rhombohedral Ca2InTaO6 (R3) / r²SCAN / incompressibility: 156 GPa
HoRuSi (Pnma) / r²SCAN / incompressibility: 144 GPa
cubic Zr4Zn2O (Fd-3m) / r²SCAN / incompressibility: 131 GPa
monoclinic calcium monoaluminate (P2_1/c) / GGA-PBEsol / incompressibility: 86 GPa
rock-salt ScS (Fm-3m) / r²SCAN / incompressibility: 107 GPa
YHf3N4 (R-3m) / GGA-PBEsol / incompressibility: 253 GPa
tetragonal Ta4Tc (I4/m) / r²SCAN / incompressibility: 226 GPa
AlTe (R3m) / r2SCAN+D4 / incompressibility: 23 GPa
trigonal Hf4CN (P-3m1) / r²SCAN / incompressibility: 159 GPa
orthorhombic Pr3Pd2Ge3 (Cmcm) / r²SCAN / incompressibility: 77 GPa
tetragonal Hf2Ag (I4/mmm) / r²SCAN / incompressibility: 121 GPa
Sc2GeAs (Cmcm) / r2SCAN+rVV10 / incompressibility: 94 GPa